We ran r2SCAN + T-matrix and Boltzmann transport on a N_O center in rutile germanium oxide (defects of charge -1 at 1×10²⁰ cm⁻³, no scattering by free electrons or holes, mean over crystal directions) (remark: this method missed its lab check on dopants that give free carriers; the defect's scattering is probably a little low) and found that its κph at T = 200 K is 89.4 W/m·K, its κph at T = 400 K is 35.9 W/m·K and its κph at T = 600 K is 22.5 W/m·K.
When an isolated neutral Li–Tl atom pair (unrestricted formalism, lowest electronic state obtained) is calculated with scalar-relativistic r2SCAN, the ⟨S²⟩ at 1.5 Å is 2.01, the ⟨S²⟩ at 1.6 Å is 2.01, the ⟨S²⟩ at 1.8 Å is 2.01, the ⟨S²⟩ at 2 Å is 2.01, the ⟨S²⟩ at 2.2 Å is 2.01 and the ⟨S²⟩ at 2.4 Å is 2.01.
We ran r2SCAN+rVV10 on SiH3(NMe2) adsorbed on bare wurtzite ZnO(10-10) (coverage 0.75 per nm², reacted: split into SiC2H8N (on O and Zn) and H (on Zn), 1 Si-H bond opened) (remark: not checked against measurements; other products may be lower) and found that its reactive adsorption energy from the gas (negative if exothermic) is -2.73 eV.
When CH3N adsorbed on Al-terminated Al3Ta(110) is calculated with r2SCAN+rVV10//rev-vdW-DF2 (remark: the same calculation in rev-vdW-DF2 missed its lab check), the E_f [CH4(g)/NH3(g)/H2(g) reference] is 0.13 eV.
When an In atom (bonded to 5 O; to 6 O without the defect; 3.50 Å from the defect) at an O vacancy (charge 0; the missing O was bonded to 2 In and 2 Zn; nearest metals Zn at 1.7 Å, In at 1.8 Å, In at 2.5 Å, Zn at 2.6 Å and Zn at 3.5 Å) in a-InGaZnO (In:Ga:Zn = 1:1:2) is calculated with LAK on r2SCAN geometries (remark: such values missed their lab check, which had only other elements; a learned potential made the glass), the C_Q (e²qQ/h) of ¹¹⁵In is 193 MHz.
When reacted Ta(NMe2)5 (split into C8H24N4Ta (on Ru) and C2H6N (on Ru)) on pristine ruthenium (0001) substrate (coverage 0.99 × 10¹⁴ cm⁻²) is calculated with r2SCAN on r2SCAN+rVV10 geometries (remark: other products may be lower), the work function Φ of the adsorbate/substrate system is 3.05 eV.
We ran r2SCAN-D4/SMD//B3LYP-D4 on the aqueous cleavage of the Ta-N bond of TaO(OH)2-NHTaO(OH)2 (a cluster model of the oxidised surface of a nitride of Ta) by F⁻ (3 further explicit waters, etchant at 1 mol/L, a path on which the metal first binds the new group) (remark: this method missed its lab check; the change with temperature is unreliable; the metal has fewer neighbors than in many solids, so may react far more easily than its film; the metal may hold too few waters; ωB97M-V's barriers on metals are below measured ones; forms with a further bridge, which can be much lower, were left out) and found that its common logarithm of the transition-state theory (TST) rate per bond per second in 1 molar etchant at 80 °C is 6.2.
We ran BEEF-vdW on rescaled rev-vdW-DF2 geometries on substitutional Br at a lattice site 2.3 Å below the stepped Mo(321) surface (remark: the same calculation in rev-vdW-DF2 missed its lab check on pure metals) and found that its substitutional formation energy E_f (μ_Br from gaseous HBr minus 1/2 H2, μ_Mo from bulk solid Mo) is 4.07 eV and its energy of the impurity at this site relative to the same kind of site 4.0 Å deep (negative means more stable here) is 0.18 eV.
We ran r2SCAN+rVV10 on an individual H atom on a suspended, defect-free single-layer h-BN membrane (remark: r2SCAN+rVV10 missed the one such barrier measured; bonds of the sheet break open; the atom probably desorbs more easily than it passes) and found that its activation energy for crossing the sheet from the site where it lands is 2.98 eV.
We ran r2SCAN with HSE06 band edges + a polaron self-interaction correction on interstitial Ru in wurtzite GaN (P63mc) (remark: a lower state may be missing; less sure for a partly filled d or f shell; a charge may not be stable; the host's gap may be too narrow) and found that its ε(2+/1+) − Ev is 2.43 eV, its Ec − ε(2+/1+) is 0.78 eV, its ε(1+/0) − Ev is 2.58 eV and its Ec − ε(1+/0) is 0.64 eV.
When a single Cu adatom on a pseudomorphic Cu overlayer one atomic layer thick on Ta(110) is calculated with r2SCAN+rVV10 (remark: not checked against measurements; the search for paths was incomplete; the adatom is metastable, as it's lower once it enters or rearranges the surface; a saddle lies slightly off the traced path; the adatom is partly embedded, or the surface buckles under it; the added element's arrangement is assumed), the adatom migration barrier for hopping in the most favorable direction is 0.105 eV and the Ea for exchange with a surface atom is 0.043 eV.
When P63mc 4H-SiC with 0.781% substitution of Si by Te (3.8×10²⁰ cm⁻³) (neutral impurity under periodic boundary conditions, hexagonal-layer site surrounded by 4 C, site-symmetry group 3m, cell held at the undoped r2SCAN lattice, without spin-orbit coupling) is calculated with LAK on r2SCAN geometries (remark: not checked against measurements; another form is close in energy, and other methods may prefer it; other states lie between the host-like edges), the calculated bandgap shift upon doping, measured between the host-like band edges is 0.008 eV.